Calculated properties

Compound  Space group  measured  Functional  Bulk modulus B [GPa]
Na2Mg3Br8  R-3m  -  r²SCAN  23
Fe$_{5}$Zn$_{3}$  R$\bar{3}$m, no. 166  -  r²SCAN  147
HfZr$_{5}$C$_{5}$  Cm, no. 8  -  r²SCAN  195
HfMnIr$_{2}$  P4/mmm, no. 123  -  r²SCAN  220
Sr$_{3}$Ca$_{3}$Ru$_{4}$O$_{14}$  P1, no. 1  -  r²SCAN  162
Li$_{8}$TaNb$_{7}$O$_{24}$  R3, no. 146  -  r²SCAN  119
Ni$_{2}$N  Pnnm, no. 58  -  r²SCAN  199
intermetallic Pd₃AgBe₂  P4/mmm  -  r²SCAN  163
Sc3PN  Cmcm  -  r²SCAN  123
ScIn(BO3)2  R-3  -  r²SCAN  175
alpha-WSi$_{2}$  -  bulk modulus 222 GPa  r²SCAN  235
CrNi6Sn  P-6m2  -  r²SCAN  181
delta-Ni$_{2}$Al$_{3}$  -  -  r²SCAN  146
LiBaN  P4$_{2}$/mmc, no. 131  -  r²SCAN  48
RbLaF$_{4}$  Pnma, no. 62  -  r²SCAN  59
Mg$_{16}$S$_{15}$Br  I$\bar{4}$3m, no. 217  -  PBEsol  50
FeGeSbO6  P-31c  -  r2SCAN+U  197
VSe$_{2}$I$_{2}$  C2/m, no. 12  -  r²SCAN  13
Cu$_{3}$TaTe$_{4}$  I$\bar{4}$2m, no. 121  -  r2SCAN+rVV10  61
Cs$_{2}$HgF$_{4}$  I4/mmm, no. 139  -  r2SCAN+rVV10  39
ScTiP  P4/nmm, no. 129  -  r2SCAN+rVV10  129
CsNa$_{5}$Te$_{3}$  Cmcm, no. 63  -  r2SCAN+rVV10  19
Heusler Ni2ZrGa  Fm-3m  -  r2SCAN+rVV10  172
Ga4SnSb2Te  I-42m  -  r2SCAN+rVV10  51